First-principles data

YSi2NbO8 [I-4] by PBEsol → a-axis length 4.734 Å, cell length c 10.60 Å